Formula  System  Method  Remark  Result
rearranged form of amorphous Si3N4 with NH2 and NH, then modified (added HF: 5.2 per nm²)  recoil ejection of NH3 from the surface, kick along the outward normal to the group NH3 as a whole, which has no covalent bonds to the surface and whose N lies 2.21 Å below the highest atom, 1.16 nm² cell at 0 K, one trajectory after a recoil of 0.5899 eV  r2SCAN molecular dynamics  may be off, as the trajectory didn't conserve energy well; a learned potential made the glass  gain in potential energy (at 20.8 fs) 0.06 eV; gain in potential energy (at 41.8 fs) 0.14 eV; gain in potential energy (at 65.8 fs) 0.24 eV; gain in potential energy (at 91.3 fs) 0.32 eV; gain in potential energy (at 119.8 fs) 0.37 eV; gain in potential energy (at 149.8 fs) 0.39 eV
reconstructed clean monoclinic HfO2(001) after O → 2 Cl replacement at a density of 5.7 per nm²  recoil ejection of HfCl2 from the surface, outward normal recoil of the entire HfCl2 group, E = 3.963 eV (1 Hf-O + 2 Hf-Cl bonds to the substrate, Hf depth 1.98 Å from the topmost atom), 1.06 nm² lateral cell, 0 K, 1 trajectory  r2SCAN molecular dynamics  may be off, as the trajectory didn't conserve energy well  gain in potential energy (at 596.02 fs) 3.12 eV; gain in potential energy (at 749.02 fs) 3.25 eV; gain in potential energy (at 887.02 fs) 3.30 eV
oxygen-modified germanium (100) (starting surface: clean, p(2×2) asymmetric dimers, amount added: 0.8 atoms/nm²)  recoil ejection of Ge from the surface, Ge kicked along the outward surface normal with 6.258 eV, bonded by 2 Ge-Ge and 1 Ge-O bonds, 0.07 Å beneath the topmost atom, 1.28 nm² supercell, T = 0 K, single trajectory  r2SCAN molecular dynamics  -  gain in potential energy (at 14.26 fs) 0.75 eV; gain in potential energy (at 26.61 fs) 1.89 eV; gain in potential energy (at 43.88 fs) 3.01 eV; gain in potential energy (at 67.88 fs) 3.05 eV; gain in potential energy (at 94.88 fs) 3.04 eV; gain in potential energy (at 127.88 fs) 3.17 eV